- transition state of the gas-phase ligand exchange Ru(CH2CHCH2)2(cod) + AlCl3 → Ru(CH2CHCH2)(cod)Cl + Al(CH2CHCH2)Cl2, singlet path, step 1 of 2; cod: 1,5-cyclooctadiene: ωB97X-D3(BJ) interatomic distance R(Ru-C) for the bond cleaved during the reaction 2.36 Å, Ru-C Mayer bond order (bond broken by the reaction) 0.88, interatomic distance R(Al-Cl) for the bond cleaved during the reaction 2.14 Å, Al-Cl Mayer bond order (bond broken by the reaction) 0.98, Ru-Cl bond distance (bond that forms during the reaction) 3.75 Å, Mayer bond order (MBO) of the Ru–Cl bond created during the reaction 0.05